Q: What does SevenNet-l3i5+D3(BJ) (machine-learned potential) give for In3Ga3SSe5 [Cm]?
A: The formation energy is -0.53 eV per atom.

Q: What does AM05 give for MgZr5ScSn [Amm2] (remark: doubtful: it includes the strain energy of another functional's geometry)?
A: The formation energy is -0.19 eV per atom.

Q: What does PBEsol+D3(BJ) give for AgBC4P2N2 [Cmm2] (remark: doubtful: it includes the strain energy of another functional's geometry)?
A: The formation energy is 0.80 eV per atom.

Q: What does DFT (r2SCAN) give for RhPt2Sn4 [R-3m]?
A: The formation energy is -0.49 eV per atom.